Computed values

crystal; symmetry; case; functional; remark; substitution energy [eV]
Ge; Ia-3; Al substituting for Ge, 1 in 32; MACE-MPA-0 (machine-learned potential); -; 0.13
TiNb3Mo2C3; P3m1; point defect Ta_Ti, 1 out of 4; DFT-LDA; doubtful: it includes the strain energy of another functional's geometry; 0.05